DFT results

GaBP2 (P-4m2, no. 115)
functional: r2SCAN
volume per atom: 16 Å³/atom

Ga2PAs (P3m1, no. 156), using the In2PAs cell parameters
functional: PET-OMAD-S+D3(BJ) (machine-learned potential)
remark: without LO-TO splitting
maximum zone-center phonon frequency (no LO-TO splitting): 262 cm^-1

α-sodium hydroxide, biaxial ε∥ = +4.5%, (001) plane
functional: HSE06@PBE
calculated bandgap energy: 4.5 eV

MgFeO3 (R-3, no. 148), biaxial ε∥ = +1.5%, (0001) plane
functional: PBE
unit-cell parameter a: 5.029 Å
unit cell dimension c: 13.55 Å
mass density: 4.303 g/cm3
average nearest-neighbor distance ⟨dNN⟩: 1.934 Å
minimum first-shell distance around O: 1.907 Å
longest O–neighbour distance in the first coordination sphere: 2.205 Å

MnRhPd4 (Pnma)
functional: PBE
volume per atom: 15 Å³/atom

lithium ditungstate (Li2W2O7) (P-1, no. 2), biaxial ε∥ = -1%, (001) plane
functional: optB88-vdW
electron effective mass m*: 3.40 m0

rutile titanium dioxide (P42/mnm, no. 136), biaxial ε∥ = -0.75%, (100) plane
functional: TPSS
calculated min. direct gap: 1.973 eV
measured: unstrained TiO2 (rutile, P42/mnm): smallest direct gap = 3.2 eV

Hf2ZrSe3Te3 (Cm), +2% uniaxial strain along [010]
functional: PBE+D3(BJ)
volume per atom: 27 Å³/atom

Rb2PNO6 (Pm, no. 6)
functional: PBEsol
volume per atom: 19 Å³/atom

CaHoPd2 (Fm-3m, no. 225), biaxial ε∥ = +1.5%, (001) plane
functional: PET-OMat-S (machine-learned potential)
remark: not the ground state
volume per atom: 22 Å³/atom

MgCdZn2O4 (P3m1, no. 156)
functional: SevenNet-0+D3(BJ) (machine-learned potential)
volume per atom: 13 Å³/atom

Sc2AlN3 (P-3m1, no. 164), uniaxial strain ε = +3% along [1-100]
functional: rSCAN
calculated bandgap energy: 0.7 eV